Calculated properties

trigonal ScZrTa2Fe8 [#156]
functional: r²SCAN
highest magnetic moment on any atom: 2.58 μ_B
μ_0M: 1.05 T
spin polarization ratio at the Fermi energy (absolute value): 15 %
E(lowest non-FM order) − E(FM): 37.5 meV per magnetic atom

orthorhombic BaTi3Ga5 [#25]
functional: r²SCAN
highest magnetic moment on any atom: 1.05 μ_B
μ_0M: 0.00 T
spin polarization ratio at the Fermi energy (absolute value): 0.00 %
E(lowest non-FM order) − E(FM): -31 meV per magnetic atom

tetragonal Fe9BeAl17 [#107]
functional: r²SCAN
remark: the magnetic order is undecided
highest magnetic moment on any atom: 2.93 μ_B
μ_0M: 0.15 T
spin polarization ratio at the Fermi energy (absolute value): 44 %

ScMn3Si [C2/m]
functional: r²SCAN
highest magnetic moment on any atom: 3.94 μ_B
μ_0M: 0.00 T
spin polarization ratio at the Fermi energy (absolute value): 15 %